Ge4SeS3 (P-1, #2), point defect Br_{S} by the study of a defect (r2SCAN+rVV10, against HSE06's band edges) -> defect's formation energy in mid-gap, under the growth that favours it 1.08 eV